Computed values

When CdIn2HfO6 in R3 (in the unit cell of CdIn2GeO6) is calculated with HSE06+BSE, the refractive index n at 589 nm with electron-hole interaction is 2.095.

When wurtzite MgSe in P63mc is calculated with G0W0+BSE, the refractive index n at 589 nm with electron-hole interaction is 2.213. Experiment gives MgSe (phase not stated) a refractive index of 2.44 (at 589 nm).